First-principles data

With r²SCAN+rVV10, we obtain for an individual Nb adatom on monolayer graphene (remark: functionals disagree on its spin) a distance to the closest C atom at the energetically most favorable site of 2.37 Å, a height above the topmost atom of the clean surface at the most stable adsorption site of 1.99 Å, a net atomic charge from Bader analysis at the most stable site of 0.68 e and an absolute Hirshfeld spin moment of the adatom at its most stable site of 3.48 μB.